{"formula": "titanium (Ti)", "sg": "P63/mmc", "case": "vacancy-mediated sodium diffusion, on the Ti sublattice, in a pair with one Ti vacancy", "xc": "r2SCAN", "remark": "this method missed its lab check on differences between solutes; a structure wasn't relaxed in its final electronic state", "intrinsic diffusion activation energy (equilibrium vacancies) [eV]": 2.63, "Ea for diffusion at constant cv [eV]": 0.29}
{"formula": "SiO2/4H-SiC structure with polar interfaces", "case": "Si atom (bonded to 2 O at 1.59 to 1.67 Å, 1 C at 2.02 Å and 1 Si at 2.63 Å; 1.4 Å from the defect's centre; 1.5 Å into the amorphous SiO2 from the interface at the C face (000-1) of 4H-SiC) at an O vacancy (charge 0; 2.5 Å into the amorphous SiO2 from the interface at the C face (000-1) of 4H-SiC) in a stack", "xc": "PBEsol ΔSCF on HSE06 geometries", "remark": "atoms' shifts narrowly missed their lab check; one small model of the interface; the frozen core made Si's shifts 12% too large in test molecules; includes this model's interface dipole", "Si 2p core-level shift (CLS) referenced to the average binding energy inside the 4H-SiC with the defect absent [eV]": 1.40, "silicon 2p chemical shift excluding final-state screening, referred to the average photoemission line inside the defect-free SiC (4H polytype) [eV]": 0.98, "final-state term of ΔBE(Si 2p) vs. avg. BE inside defect-free 4H-SiC [eV]": 0.42}
{"formula": "α-cristobalite SiO2(101) with 4.9 single silanols per nm²", "case": "surface O atom (bonded to Si, and to Hf of the adsorbate; 0.3 Å below the adsorbate-free surface's top heavy atom) beside the adsorbed product of the step O-Hf(NEtMe)3* + AcOH → O-Hf(NEtMe)2(OAc)* + HNEtMe (earlier: Hf(NEtMe)4 binds at O-H and loses NEtMe as HNEtMe), coverage 0.61 per nm²", "xc": "r2SCAN+rVV10", "remark": "the product may have lower forms", "interatomic distance between bonded O and Si atoms [Å]": 1.59, "O(surface)-Hf(adsorbate) bond distance [Å]": 1.99}
{"formula": "hexagonal lanthanum oxide", "sg": "P-3m1", "case": "fluorine-for-oxygen substitution, 6-fold La-coordinated O site, mean distance 2.73 Å, total magnetic moment 0 μB for q = +1 and 1 μB for q = 0", "xc": "DD-r2SCAN", "ΔQ (+1/0) [amu^½ Å]": 2.67, "peak atomic displacement for the +1/0 charge-state pair [Å]": 0.10}
{"formula": "gas-phase protolytic ligand exchange between HfCl4 and HN(CH3)2 forming Hf(N(CH3)2)Cl3 and HCl", "xc": "r2SCAN-D4//ωB97X-D3(BJ)", "remark": "the same calculation in ωB97M-V missed its lab check on activation energies; the saddle lies below the separated products", "enthalpic barrier at 298 K from infinitely separated reactants along the singlet reaction path [kJ/mol]": 52.3}
{"formula": "elementary step SiCl3OCH(CH3)2* → CH3CH(CH3)O* + SiCl3* over Si/Ti-terminated C54-TiSi2(131) with lattice axes ordered a < b < c", "xc": "optB88-vdW//rev-vdW-DF2", "remark": "the same calculation in rev-vdW-DF2 missed its lab check; the path may rise further; a lower path, on which other bonds change too, may exist; only an estimate, as no saddle converged; further bonds break past the saddle", "activation energy from the adsorbed reactant [eV]": 0.90, "apparent activation barrier, referenced to the gas-phase reactant [eV]": -0.44}
{"formula": "a 3-atom Ag cluster on bare RuAl(110)", "case": "unreacted with the surface", "xc": "RPBE", "remark": "the same calculation in r2SCAN+rVV10 missed its lab check", "relative energy of the upright or heaped isomer with respect to the flat-lying isomer [eV]": 0.77}
{"formula": "a-InGaZnO4 at a low density of 5.53 g/cm³", "case": "Ga atom (with a share of the trapped electrons; neighbours O at 1.87, 1.90 and 1.93 Å; nearest metal In at 2.72 Å; 1.76 Å from the defect) at an O vacancy (charge 0; the missing O was bonded to 2 In and 2 Ga; nearest metals Ga at 1.8 Å, In at 1.9 Å, Ga at 2.4 Å, In at 2.6 Å and Ga at 3.4 Å)", "xc": "HSE06 on r2SCAN geometries", "remark": "such values missed their lab check; a learned potential made the glass", "gallium-71 quadrupolar coupling C_Q [MHz]": -13.3, "electric field gradient asymmetry parameter": 0.70}
{"formula": "amorphous In-Ga-Zn-O (In:Ga:Zn = 1:3:6)", "case": "metal with a share of the trapped electrons at an O vacancy (charge 0)", "xc": "HSE06 ΔSCF on r2SCAN geometries", "remark": "not checked against measurements; a learned potential made the glass; some sites may ionize in a larger cell; some sites include a lasting rearrangement of the glass", "Zn 2p chemical shift with respect to the average Zn 2p binding energy in the defect-free film, highest of 24 sites where that atom is zinc [eV]": 0.41, "Zn 2p XPS BE shift variability between sites where the probed atom is Zn (1 SD, n = 24) [eV]": 0.28}
{"formula": "Al(CH3)2Cl(ads) → Al(CH3)2(ads) + Cl(ads) on Me-amd-precovered (3.0 nm⁻²) Al/Ni-terminated NiAl(110)", "case": "1.64 nm² cell, Me-amd: N,N'-dimethylacetamidinate", "xc": "optB88-vdW//rev-vdW-DF2", "remark": "the same calculation in rev-vdW-DF2 missed its lab check on clean surfaces' barriers; it binds differently on the clean surface; the clean surface's cell may differ in width", "TS energy shift, covered minus clean surface, gas-referenced [eV]": 1.46}
{"formula": "β-silicon nitride", "case": "antisite silicon on the nitrogen sublattice neighboring an aluminum-for-silicon substitution, 3-fold Si-coordinated N site, mean distance 1.74 Å, total magnetic moment 0 μB for q = 0 and 1 μB for q = -1, metastable configuration for q = 0", "xc": "HSE06", "remark": "one charge is never the lowest (negative U); the pair isn't bound at some charges; from an extrapolated curve; such barriers missed their lab check, and real ones can be far lower", "Eb,p (classical, CC diagram, q = -1 before capture) [eV]": 1.60}
{"formula": "Ga on Al's site near the interface of Al2O3 on GaN(0001)", "case": "1.1 Å into the amorphous Al2O3 from interface 2, the N face, (000-1), of GaN against Al2O3, at a site bonded to 1 N + 4 O, Fermi level at the VBM of GaN, against α-Ga and fcc Al", "xc": "HSE06", "remark": "one site in one model; a hybrid's energy for a metal is a doubtful reference; not checked against measurements", "E_f (q = +1) [eV]": 2.66, "E_f (q = 0) [eV]": 2.64}
{"formula": "the gas-phase ligand exchange ReF6 + Al(CH3)2Cl → ReClF5 + Al(CH3)2F", "xc": "r2SCAN-D4//ωB97X-D3(BJ)", "remark": "not checked against measurements; strong spin-orbit coupling is left out", "transition-state enthalpy at 298 K relative to the separated reactants, doublet path, step 2 of 2 [kJ/mol]": -22.6}
{"formula": "hydroxylated anatase TiO2(001) at a terminal OH coverage of 4.7 nm⁻²", "case": "surface O atom (bonded to Ti, and to Si of the adsorbate; accepting an H bond from O; 0.1 Å above the adsorbate-free surface's top heavy atom) beside the adsorbed product of the step O-H* + SiH2Cl2 → O-SiH2Cl* + HCl, 0.78 nm⁻² coverage", "xc": "r2SCAN+rVV10", "remark": "the real surface's full reconstruction is left out; the product may have lower forms", "interatomic distance between bonded O and Ti atoms [Å]": 1.86, "O(surface)-Si(adsorbate) bond distance [Å]": 1.64, "H···A hydrogen-bond length (accepted from O) [Å]": 1.64}
{"formula": "shorted capacitor of wurtzite Al0.67Sc0.33N (0001) on Pt(111) and under Hf-ended HfN(111)", "case": "8 cation planes thick, ordered alloy with zigzag chains of the rarer cation, fcc Pt and rock-salt HfN strained to fit the film, abrupt single-domain model", "xc": "PBEsol with a finer k-mesh on r2SCAN+rVV10 geometries", "remark": "not checked against measurements", "energy of the up-polarized state relative to the down-polarized state [J m-2]": 2.09}
{"formula": "an extra Cl atom in amorphous Mo2C", "case": "in one cell, at the highest saddle of the easiest endless path, with nearby atoms Mo 2.25, Mo 2.30, Mo 2.32, Mo 2.38, C 2.56, Mo 2.72, Mo 2.86 Å away, without zero-point energy", "xc": "PBEsol on rescaled r2SCAN geometries", "remark": "not checked against measurements; the glass itself settled at a site, which makes this unsure; a most stable site has a host atom moved to another place, and a lower one may have been missed; for H in metallic glasses such barriers are mostly above the measured ones; a learned potential made the glass", "activation energy for diffusion Qd [eV]": 2.69}
{"formula": "hafnium oxide (HfO2)", "sg": "Pca21", "case": "tantalum-for-hafnium substitution neighboring an aluminum-for-hafnium substitution, charge +1, spin 1/2, about C1 symmetry, nucleus: Al with 6 O at 1.91 to 1.99 Å, part of the defect, 1.95 Å from the atom with the most spin", "xc": "HSE06", "remark": "the electron may be partly the host's own; the isotropic part lacks core polarization", "smallest-magnitude principal component of A(²⁷Al) [MHz]": -24.7, "principal ²⁷Al hyperfine coupling of second-largest magnitude [MHz]": -27.2, "largest-magnitude principal value of the ²⁷Al hyperfine tensor [MHz]": -27.6}
{"formula": "aluminum (Al)", "sg": "Fm-3m", "case": "titanium substitutional", "xc": "optB86b-vdW on r2SCAN geometries", "remark": "not checked against measurements", "heat of solution of Ti from bulk titanium [eV]": -1.01}
{"formula": "H-terminated diamond(100)-(2×1), one H per dimer atom, after adsorption of 4.0 HF per nm²", "case": "cell area 1.01 nm²", "xc": "r2SCAN+rVV10", "remark": "a rebuilt layer, which a real surface needn't reach; from a provisional projection", "arithmetic mean of the H-C ICOHP over added H atoms bonded to 1 C [eV]": -9.28, "mean hydrogen–carbon bond order (ICOBI) for added hydrogen bound to 1 C": 0.90}
{"formula": "3C-silicon carbide", "sg": "F-43m", "case": "gold-for-silicon substitution, 3C polytype, charge -2, spin 1/2, about Cs symmetry, nucleus: Si with 4 C at 1.84 to 1.91 Å, 1.84 Å from the atom with the most spin, mean of 2 alike", "xc": "DD-PBE0 on HSE06 geometries", "spin density integrated over the atom's Voronoi cell [electrons]": 0.013}
{"formula": "short-circuited TiN(111)/Hf0.5Zr0.5O2(001)/TiN(111) capacitor with a polar Pca2_1 film and N-terminated electrodes", "case": "8 cation planes thick, ordered alloy, rock-salt TiN strained to fit the film, abrupt single-domain model, polarization counted from cubic fluorite, with 1 O removed for each outermost cation at its top interface, polarized away from the top interface", "xc": "RPBE on r2SCAN+rVV10 geometries", "remark": "the same calculation in HSE06 missed its lab check", "electron barrier height for polarization directed away from the interface [eV]": 2.06, "Φn (P pointing toward the interface) [eV]": 4.08, "Schottky barrier for holes ΦBp (P away from the contact) [eV]": 2.18, "hole barrier height for polarization directed toward the interface [eV]": 0.17}
{"formula": "alpha-Al2O3", "sg": "R-3c", "case": "Ca on Al's site next to Si on Al's site, charge -2, atom: O with 1 Si at 1.67 Å, 2 Al at 1.83 to 2.02 Å and 1 Ca at 2.13 Å, 1.7 Å from the defect", "xc": "r2SCAN ΔSCF", "remark": "such values missed their lab check", "EB(O 1s) − EB(O 1s, perfect crystal) [eV]": -0.68, "initial-state O 1s binding-energy shift with respect to the pristine crystal [eV]": -0.53, "core-hole screening component of the oxygen 1s XPS chemical shift vs. the defect-free crystal [eV]": -0.15}
{"formula": "amorphous In-Zn-O with In:Zn = 5:1", "case": "O atom (bonded to 4 In at 2.08 to 2.53 Å), quenched sample no. 6, free of defects", "xc": "r2SCAN with semicore states", "remark": "such values missed their lab check; a learned potential made the glass", "¹⁷O quadrupole coupling constant (C_Q) [MHz]": 3.18}
{"formula": "wurtzite AlN", "sg": "P63mc", "case": "B on Al's site next to Mg on Al's site, charge -1, C1 symmetry, atom: the defect's B, with 4 N as neighbours", "xc": "PBEsol at r2SCAN's lattice", "largest wavenumber from the one-atom partial Hessian (rest of the lattice frozen) [cm-1]": 706}